Calculated properties

Formula; Space group; System; Theory; Remark; Result
Ba2OsH6; Fm-3m; -; vdW-DF2; -; calculated band gap 1.86 eV
Mg4PbSe5; Imm2; -; r²SCAN; -; energy of formation -1.24 eV/atom
Ag3In(001) surface; Pmmn; 10.2 Å slab; TM; doubtful: it includes the strain energy of another functional's geometry; surface energy 1.01 J/m2
Cd7HgS7Se; Cm; neutral Cd vacancy (site 2 of 5), 32-atom cell; r2SCAN+D3(BJ)-ATM; doubtful: the cell isn't fully relaxed; "net spin moment of the cell 0.767 μB; largest spin moment on one atom 0.147 μB"
Nb2RhAu2(001) surface; Immm; 14.3 Å slab; HSE; -; density of states within about 0.2 eV of the Fermi level 0.659 states/eV per atom
Hf3TiN4; C2/m; neutral Hf vacancy (site 3 of 4), 48-atom cell, from the pure elements; GGA-PBEsol; -; defect formation energy 2.95 eV
ScInTe3; Cc; Mn_Sc, on 1 of 6 sublattice sites; HSE; doubtful: it includes the strain energy of another functional's geometry; substitution energy 2.91 eV
Y2GeMoO8; I-4; Ga_Ge, on 1 of 4 sublattice sites; r²SCAN; -; "net spin moment of the cell 1 μB; largest spin moment on one atom 0.170 μB"
Cd2HgSeTe2; Cm; Va_Cd[0] (next to 2 Se and 2 Te), 36-atom supercell, elemental reference states; HSE; doubtful: it includes the strain energy of another functional's geometry; defect formation energy 3.51 eV
CaFeO2Cl(100) surface; C2/m; 4.7 Å slab; r²SCAN; not the ground state; "mean distance to the nearest neighbour 2.082 Å; distance between the film's outermost nuclei 3.831 Å; shortest distance between two atoms 1.770 Å"
NiMoO4; Cmcm; (110) surface, 4.7 Å film; r²SCAN; -; electron affinity 5.83 eV
Ba2ScFeO6; Fm-3m; O_i[0], 40-atom simulation cell; GGA-PBEsol; not the ground state; "net spin moment of the cell 12 μB; largest spin moment on one atom 2.161 μB"
In6Ga; C2/m; In_Ga[0], 28-atom simulation cell; r²SCAN; -; density of states within about 0.4 eV of the Fermi level 0.447 states/eV per atom
BaCa2Mg2Sn2(10-11) surface; R-3m; 8.7 Å slab; GGA-PBEsol; -; surface energy 0.77 J/m2
Cs2NiBr5(100) surface; I4mm; 7.5 Å slab; r²SCAN; -; net moment 0.12 μB/atom
BaCaIr2N2; P-4m2; Sr substituting for Ca, 1 in 4; r²SCAN; -; "lattice constant a 3.756 Å; lattice constant c 7.993 Å; mean distance from the doped site to its 4 nearest neighbours 2.644 Å; change in volume per atom 1.516 %"
Co2AgCu4; R3m; -; PET-OMat-S (machine-learned potential); -; "elastic constant C44 37.52 GPa; Poisson's ratio (Hill average) 0.348"
CrRuIrGa; F-43m; -; BEEF-vdW; not the ground state; net moment 0.51 μB/atom
PtSeTe; P21/m; -; GGA-PBEsol; -; density of states within about 0.4 eV of the Fermi level 0.355 states/eV per atom
Zr3IrNi2Zn3; P-62m; (10-10) surface, 18.3 Å film; HSE; -; density of states within about 0.2 eV of the Fermi level 0.532 states/eV per atom
Mg3Y3CuZn2; P-62m; -; GGA-PBEsol; -; volume 21.6 Å³/atom
Rb2WF4Cl2(010) surface; C2/m; 12.3 Å slab; GGA-PBEsol; -; work function 2.75 eV
RbPb2Br5; I4/mcm; F_i[0], 32-atom supercell, elemental reference states; HSE; doubtful: it includes the strain energy of another functional's geometry; defect formation energy -0.27 eV
Sn2TiSe6; P-31m; -; r2SCAN+rVV10; -; calculated band gap 0.00 eV
BaMgAu2Al2; P-3m1; -; GGA-PBEsol; -; energy of formation -0.58 eV/atom
HfZr2N; Cmc21; (100) surface, 8.0 Å film; GGA-PBEsol; -; surface energy 2.25 J/m2
ordered Hf0.5Zr0.5V2; F-43m; Na_Hf, on 1 of 4 sublattice sites; vdW-DF3-opt2; -; density of states within about 0.4 eV of the Fermi level 1.506 states/eV per atom
La2NiZnO6(11-20) surface; R-3; 8.2 Å slab; CHGNet 0.3.0 (machine-learned potential); -; surface energy 0.66 J/m2
SrIn5(10-10) surface; P6/mmm; 13.4 Å slab; HSE; -; calculated band gap 0.00 eV
SrCo2PAs; I4mm; Ir substituting for Co, 1 in 10; PBEsol+DMFT; -; "largest lasting moment of a d shell in the paramagnet 0.281 μB; largest instantaneous moment of a d shell 1.411 μB"
ordered Na2AlScTe1.5Se2.5; Cm; -; GGA-PBEsol; doubtful: the gap is so narrow that the bands may be inverted; hole mass (harmonic mean over directions) 0.380 m_e
MgTi4InC2; P-6m2; Pb_Mg, on 1 of 4 sublattice sites; r²SCAN; -; substitution energy -1.42 eV